Computed values

Crystal  Space group  Theory  Result
tetragonal Rh1 Ti2 Zr1  P4/mmm  vdW-DF3-opt2  volume 16.9 Å³ per atom
tetragonal Li2ZnCl4 (dilithium tetrachlorozincate)  P-42m  r²SCAN  ε(0) 4.7